Task: estimate the EAM (force field) result for hcp Mg in P6_3/mmc, #194 (biaxial ε_∥ = -2.4%, (11-20) plane) (remark: without LO-TO splitting).
Answer: ω_max(Γ) 350 1/cm
When unstrained Mg (hcp, P63/mmc) is measured, the highest zone-centre phonon is 7.23 THz, or 241 cm⁻¹ (290 K, Γ3+ mode, from force-constant fit to measured phonon data).